Compound; Symmetry; Case; Theory; Remark; Result
monoclinic ZrO2; No. 14; interstitial Ni (Ni(i)), q = +2, w/o free-carrier scattering, directional avg.; r²SCAN + T-matrix and Boltzmann transport; "this method missed its lab check on dopants that give free carriers; the defect's scattering is probably a little low; the host's anharmonic force constants fit less well than usual"; concentration of defects at which the phonon thermal conductivity at 300 K falls by 10% 7.6e+19 cm^-3
hexagonal GaN; -; substitutional Li impurity at the Ga site (LiGa), charge q = 0, 2S = 2, direction-averaged; r²SCAN + T-matrix and Boltzmann transport; "this method missed its lab check; leaves out scattering by the defect's spin or reorientation; the change in the bonds probably reaches beyond the atoms calculated; sensitive to a small gap between the defect's levels"; "concentration of defects at which the phonon thermal conductivity at 300 K falls by 10% 3.5e+18 cm^-3; concentration of defects at which the phonon thermal conductivity at 300 K falls by 50% 5e+19 cm^-3"
zinc-blende GaAs; F-43m; interstitial Pt, neutral; PBEsol (partly with r²SCAN force constants) + T-matrix and Boltzmann transport; "the same calculation in r2SCAN missed its lab check; rough, as an atom is too loosely held to be harmonic"; "concentration of defects at which the phonon thermal conductivity at 300 K falls by 10% 3.7e+18 cm^-3; concentration of defects at which the phonon thermal conductivity at 300 K falls by 50% 5.7e+19 cm^-3"
diamond-cubic Ge; No. 227; Ta substitutional (TaGe), net charge +1, off-centre Ta in the optimised geometry, akin to an interstitial with an adjacent vacancy, scattering by mobile carriers omitted; HSE06 (partly with r²SCAN force constants) + T-matrix and Boltzmann transport; "the same calculation in r2SCAN missed its lab check on dopants that give free carriers; from a small supercell, whose images affect the defect strongly"; "concentration of defects at which the phonon thermal conductivity at 300 K falls by 10% 5e+18 cm^-3; concentration of defects at which the phonon thermal conductivity at 300 K falls by 50% 7.8e+19 cm^-3"